crystal; space group; method; K0 [GPa]
monoclinic KAg7Rh8S16; Cm, #8; r²SCAN; 86